Computed values

Formula, Symmetry, Case, Method, Remark, Result
amorphous Ga-Zn-O with Ga:Zn = 2:1, -, "Zn atom (bonded to 4 O at 1.95 to 2.03 Å), undefected host, quenched structure no. 5", r²SCAN, such values missed their lab check; a learned potential made the glass, ⁶⁷Zn quadrupolar coupling constant C_Q 27.6 MHz; quadrupolar asymmetry parameter ηQ 0.24
α-cristobalite SiO₂ (101) with silanol number αOH = 4.9 nm⁻² (single silanols), -, "Cl atom (in Cl2Hf; bonded to Hf; accepting an H bond from O; one of 2 alike) of the adsorbed product of the step O-HfCl3* + H → O-HfCl2* + HCl (earlier: HfCl4 binds at O-H and loses Cl as HCl), θ = 0.61 nm⁻²", r²SCAN on r²SCAN+rVV10 geometries, the product may have lower forms, "net Bader charge of the chlorine atom in the ground state -0.68 e; QTAIM charge of Cl in the presence of the core hole, including the hole's charge 0.05 e; Bader electron gain ΔN of the adsorbate in response to core ionization (overestimates the transferred charge) 0.17"
surface reaction Al(iPr-amd)(C₂H₅)(a) → Al(C₂H₅)(a) + iPr-amd(a) on a slab of Al-terminated Ni₂Al₃(101̄1), -, "iPr-amd: N,N'-diisopropylacetamidinate", optB88-vdW//rev-vdW-DF2, the same calculation in rev-vdW-DF2 missed its lab check, forward activation barrier from the adsorbed reactant 1.10 eV
corundum (aluminum oxide), -, "F-Ge pair (F_O–Ge_Al), charge -1, spin 1/2, about C1 symmetry, nucleus: O with 4 Al at 1.87 to 1.99 Å, 2.86 Å from the atom with the most spin", HSE, this charge is never the stable one, "¹⁷O A_iso -41.6 MHz; axial component of the ¹⁷O hyperfine tensor, (A∥ − A_iso)/2 -4.10 MHz; CQ(¹⁷O) 2.26 MHz; electric field gradient asymmetry parameter 0.40; spin density integrated over the atom's Voronoi cell 0.042 electrons; s-projected spin magnetization within the atom's PAW sphere 0.004 electrons"
H-passivated Ge(001)-(2×1), -, "reaction Ge2H6(g) + H* → GeH3* + GeH4(g) (exchange with a surface group; the molecule's Ge atom gives one of its own H atoms to the leaving group, and takes the surface's) at a surface Sn atom next to Ge, 2.56 nm² slab cell", r²SCAN+rVV10, not checked against measurements, adsorption energy before reaction (negative if bound) -0.35 eV; E_rxn at the most stable site found (separated products vs. separated reactants) -0.38 eV
"hydroxylated rutile SnO2(110), with 4.7 terminal OH and 4.7 bridging OH per nm²", -, "ordered monolayer of the silanetriol C12H28O3Si (O-H* + R-Si(OH)3 → O-Si(OH)2R* + H2O, R = dodecyl), 4.66 molecules per square nanometre, with 2 in the computational cell", BEEF-vdW on rev-vdW-DF2 geometries, this kind of calculation missed its lab check; sensitive to the slab's thickness; such changes were mostly too negative; the silanes aren't cross-linked; includes a rearrangement of the surface, coating-induced vacuum level shift without band bending 0.08 eV
"gallium-doped o-Hf₀.₇₅Zr₀.₂₅O₂ (Pbcn), dopant content 6.25% of cation sites, compensating oxygen-vacancy content 1.56% of oxygen sites", -, "zero stress, one Hf₂₃Zr₇Ga₂O₆₃ special quasirandom structure (SQS)", HSE06 on r²SCAN+rVV10 geometries, not checked against measurements, energy above the polar orthorhombic phase (Pca2_1) 10.3 meV per formula unit
Ca (single atom) / free-standing pristine 1L 1T-ZrS₂, -, TS for passing through the sheet, r²SCAN+rVV10, -, sheet deformation energy 4.56 eV
amorphous In-Ga-Zn oxide (In:Ga:Zn = 5:1:3), -, "Zn atom (bonded to 5 O; to 4 O without the defect; 3.78 Å from the defect) at an O vacancy holding two H (charge 0; as two H on metals; the missing O was bonded to 2 In and 2 Zn; nearest metals In at 2.1 Å, Zn at 2.3 Å, In at 2.4 Å, Zn at 2.6 Å and Zn at 3.7 Å)", HSE06 on r²SCAN geometries, such values missed their lab check; a learned potential made the glass, ⁶⁷Zn quadrupolar coupling constant C_Q -17.5 MHz
clean Cu₂O(111) slab, -, "Si atom (in H8NSi3; bonded to 2 H and N, and to O of the surface) of reacted trisilylamine (split into H8NSi3 (on Cu and O) and H (on Cu)), θ = 0.81 nm⁻²", PBEsol ΔSCF on r²SCAN+rVV10 geometries, "not checked against measurements; another termination may be more stable; the surface is metastable, as it has a lower form; other products may be lower", ΔEB(Si 2p3/2) relative to gaseous SiH₃(NSi₂H₆) (reference Si bound to 3 H and N) -0.48 eV
single Au adatom on monolayer MoSe₂, -, -, r²SCAN+rVV10, this method missed its lab check on barriers, lowest hopping diffusion barrier 0.031 eV
amorphous In-Ga-O with In:Ga = 1:5, -, "Ga atom (neighbours O at 1.84, 1.85, 1.90 and 1.91 Å; nearest metal Ga at 3.07 Å; 3.9 Å from the defect) at an O vacancy holding one H (charge 0; as H on metal; the missing O was bonded to 1 In and 2 Ga; nearest metals Ga at 1.8 Å, Ga at 2.2 Å, In at 2.2 Å, Ga at 2.9 Å and Ga at 3.3 Å)", r²SCAN, not checked against measurements; a learned potential made the glass; it may ionize in a larger cell; this method's Ga and In couplings were 30 to 70% too small in two measured radicals; the isotropic part lacks core polarization; this form is never the stable one in HSE06, "isotropic hyperfine parameter for ⁶⁹Ga 140 MHz; principal hyperfine parameter Aii(⁶⁹Ga), smallest by absolute value 130 MHz; principal ⁶⁹Ga hyperfine coupling constant of intermediate magnitude 132 MHz; principal ⁶⁹Ga hyperfine coupling constant of largest magnitude 158 MHz"
"Si₀.₅Ge₀.₅(100) surface with OH on the dimer Si and H on the dimer Ge, in a zigzag pattern along each row", -, "band of the antisymmetric deformation of CH3 bonded to N (12 modes per cell) at the reacting site after the step O-H* + Hf(NMe2)4 → O-Hf(NMe2)3* + HNMe2, lateral cell size 1.2 nm²", r²SCAN+rVV10, one random arrangement of the alloy; the product may have lower forms, harmonic band position averaged over modes with intensities as weights 1476 cm^-1; harmonic vibrational frequency upon H-to-D isotopic substitution 1062 cm^-1
aqueous Ti-O scission with the HF/H₃O⁺ pair as the etchant (Ti(OH)₃-OTi(OH)₃ cluster for TiO₂), -, "1 M pre-complexed etchant, +3 explicit H2O, new metal-ligand bond forms first", ωB97M-V/SMD//B3LYP-D4, "this method missed its lab check; includes the metal's uptake of water; the metal may hold too few waters; forms with a further bridge, which can be much lower, were left out", "electronic energy of the reactant complex relative to the isolated reactants -135.7 kJ mol⁻¹; INT electronic energy vs. separated reactants (non-water ligand added to metal, target bond unbroken) -177.2 kJ mol⁻¹"
gas-phase formation of ZrH₃F and HF from ZrH₂F₂ and H₂ by protonolysis, -, -, ωB97X-D3(BJ), -, new Zr–H bond length in the first product 1.85 angstrom; Mayer bond order (MBO) of the newly formed Zr–H bond in the first product 0.96; Zr Hirshfeld charge (first product) 0.79 e; length of the new hydrogen–fluorine bond in the second reaction product 0.93 angstrom; Mayer bond index for the H-F bond formed in the second product 0.97
HZO, "P1̄, No. 2", "Zr-site Pt (Pt_Zr), ordered alloy, under the most favorable growth conditions for the defect, Δμ_Pt = 0 eV and Δμ_Zr = -9.04 eV relative to the elemental phases", r²SCAN with HSE06 band edges, not checked against measurements, charge-state +1 formation energy (EF at the VB maximum) 0.49 eV; charge-state 0 formation energy (EF at the VB maximum) 1.48 eV; charge-state -1 formation energy (EF at the VB maximum) 4.84 eV; charge-state -2 formation energy (EF at the VB maximum) 7.36 eV; charge-state -3 formation energy (EF at the VB maximum) 12.33 eV; defect formation enthalpy with the Fermi energy at midgap 1.48 eV
"Al in place of Mo at the MoSi₂(110) (tetragonal) / TaN(0001) (WC-type, N-terminated) coincidence interface", -, "1 solute per 0.71 nm², 4:9 surface unit cell match, twist angle 0.1°, TaN strain 2.8% and 2.5%", r²SCAN, "this method missed its lab check; an idealized interface, with no sites tried inside the TaN; a lower, rearranged form isn't counted; may not be fully relaxed; the host has moments that may be an artifact; the fracture surfaces are metastable", "Rice-Wang strengthening energy per solute atom (positive = strengthening, negative = embrittling), solute remaining on the MoSi₂ surface -0.20 eV; change in ideal work of separation per unit area on solute segregation, solute remaining on the MoSi₂ surface -0.05 J/m2"
Sc₂O₃ with an amorphous structure, -, "one He atom, most favorable site in one cell, center to nearest glass atom 2.1 Å before insertion, shortest contact after insertion 2.14 Å for He–Sc", rev-vdW-DF2 on r²SCAN+rVV10 geometries, not checked against measurements; a learned potential made the glass, energy of solution from the gas phase (negative if energetically favourable) 0.60 eV
vacant O site near the interface of orthorhombic-phase Hf₀.₅Zr₀.₅O₂(100) on amorphous SiO₂, -, "3.0 Å into the orthorhombic Hf0.5Zr0.5O2 from interface 1, total charge +2, reaction: H in the O vacancy + H on a nearby anion → the vacancy + H2", HSE, one path at one site in one model; not checked against measurements, backward barrier 0.35 eV
SnS₂/CuGaP₂Se₆ heterostructure (monolayer on polar monolayer), -, "(√3×√3)R30° on (1×1), polar layer strained to fit, with SnS₂ on its Cu-bearing face and its dipole pointing toward that face", rev-vdW-DF2, not checked against measurements, E_VBM − E_vac (top side) -5.858 eV; conduction band edge Ec relative to the vacuum level on the upper side -5.409 eV
Sc segregant at the N-terminated Mo(110)/TiN(111) coincidence interface, -, "1 solute per 0.98 nm², 14:13 surface unit cell match, twist angle 0.8°, TiN strain 0.2% and -2.7%", RPBE, "not checked against measurements; an idealized interface, with no sites tried inside the TiN", solute segregation energy to the lowest-energy site from a substitutional site in bulk Mo (negative if bound) -1.74 eV
3R-molybdenum disulphide, "R3m, No. 160", Mo-site Au (Au_Mo), HSE, -, Au–S nearest-neighbour bond length for charge +1 2.35 angstrom; displacement of Au from the lattice site in charge state +1 0.55 angstrom; Au–S nearest-neighbour bond length for charge 0 2.35 angstrom; displacement of Au from the lattice site in charge state 0 0.51 angstrom; Au–S nearest-neighbour bond length for charge -1 2.34 angstrom; displacement of Au from the lattice site in charge state -1 0.58 angstrom
cubic indium(III) oxide, -, "Ti-Zn pair (Ti_In–Zn_In), charge +1, spin 1/2, on the In site with 6 O at a mean 2.19 Å and the In site with 6 O at a mean 2.19 Å, about C1 symmetry, nucleus: Ti with 6 O at 1.88 to 2.16 Å, part of the defect, 5.7 Å from the atom with the most spin", HSE, "not checked against measurements; a lower, rearranged state exists", e²qQ/h of ⁴⁷Ti -23.4 MHz; electric field gradient asymmetry parameter 0.43
In on Si's site near the interface of pseudomorphic Si0.75Ge0.25 on Si(001), -, "2.1 Å into the Si0.75Ge0.25 from interface 1, at a site bonded to 4 Si, Fermi level at the VBM of Si0.75Ge0.25, against tetragonal In and Si", r²SCAN, one site in one model; not checked against measurements, E_form(q = -1) 1.36 eV
β-Si3N4(0001) with 6.0 NH2 and 6.0 NH per nm², -, "reaction N-H* + HfBr4 → N-HfBr3* + HBr (first ligand exchange), 1.50 nm² cell", transition-state theory on rev-vdW-DF2//r²SCAN+rVV10, r2SCAN+rVV10 missed its lab check on barriers; a lower path may exist; the products lie above the transition state, "log10 of the surface reaction rate constant in s⁻¹, starting from the adsorbed state, at 100 °C 3.5; log10 of the surface reaction rate constant in s⁻¹, starting from the adsorbed state, at 200 °C 5.3"
hydroxylated (1̄11) facet of m-HfO₂ bearing 2.3 terminal and 2.3 bridging OH groups plus 2.3 adsorbed H₂O per nm², -, "Cl atom (bonded to Hf of the surface; accepting an H bond from O; Cl-surface Hf 2.60 Å) of reacted Si2Cl6 (split into Cl4Si2 (on O) and 2 × Cl (on Hf)), θ = 0.76 nm⁻²", r²SCAN on r²SCAN+rVV10 geometries, other products may be lower, "net Bader charge of the chlorine atom in the ground state -0.68 e; QTAIM charge of Cl in the presence of the core hole, including the hole's charge 0.01 e; Bader electron gain ΔN of the adsorbate in response to core ionization (overestimates the transferred charge) 0.21"
"N₂H₄* → NH₂NH* + H* on Ru(101̄5) with 1.2 2,3-dimethylbutadiene molecules per nm² preadsorbed", -, "1.69 nm² cell, dmbd: 2,3-dimethylbutadiene", RPBE//rev-vdW-DF2, not checked against measurements, reaction energy for separately adsorbed reactants and products -0.42 eV
gas-phase protolysis Ti(CH3)2Cp2 + CH3OH → Ti(CH3O)(CH3)Cp2 + CH4, -, -, PW6B95-D3(BJ)//ωB97X-D3(BJ), the same calculation in ωB97M-V missed its lab check on transition metals' reaction enthalpies, ΔH of reaction at 298 K -154.2 kJ mol⁻¹
β-Ga2O3, C2/m, "Ge on Ga's site next to Ti on Ga's site, charge +1, spin 1/2, on the Ga site with 4 O at a mean 1.84 Å and the Ga site with 6 O at a mean 2.00 Å, about C1 symmetry, nucleus: Ga with 4 O at 1.82 to 1.88 Å, 3.32 Å from the atom with the most spin", r²SCAN on HSE06 geometries, "rough, as it's sensitive to the k-mesh; the isotropic part lacks core polarization; in a test radical the isotropic part was over 25% off the all-electron value", Fermi contact term for ⁶⁹Ga 58.9 MHz; ⁶⁹Ga anisotropic hyperfine parameter b (A∥ = a + 2b) 1.27 MHz
tantalum, "P4₂/mnm, No. 136", rhodium impurity atoms dissolved, RPBE on r²SCAN geometries, the same calculation in r2SCAN missed its lab check, "equilibrium Ea for interstitial diffusion, from the ground-state site 4.20 eV"
"Si(111) with a full monolayer of Cl, one bound to each top Si atom", -, "surface Si atom (bonded to Cl and 2 Si, and to O of the adsorbate; 1.8 Å below the adsorbate-free surface's top heavy atom) beside reacted H2O2 (split into H2O (with no bond to the surface) and O (on Si)), θ = 0.87 nm⁻²", PBEsol ΔSCF on r²SCAN+rVV10 geometries, other products may be lower, BE(Si 2p3/2) relative to E_vac of the surface prior to adsorption (single-line experimental calibration) 106.37 eV; silicon 2p3/2 core-electron binding energy shift (ΔCEBE) from the same level in the substrate 1.24 eV
the aqueous cleavage of the Si-Si bond of SiH2(SiH3)-SiH3 (a cluster model of silicon) by HF2⁻, -, "6 further explicit waters, etchant at 1 mol/L, associative path", r²SCAN-D4/SMD//B3LYP-D4, "this method missed its lab check; rough, as its top isn't a saddle", Gibbs free energy of activation ΔG‡ at 25 °C for the greatest climb from the reactants or any previously reached minimum 119.6 kJ mol⁻¹; log10 of the Eyring rate constant per bond (s⁻¹) at 25 °C and 1 M etchant -8.2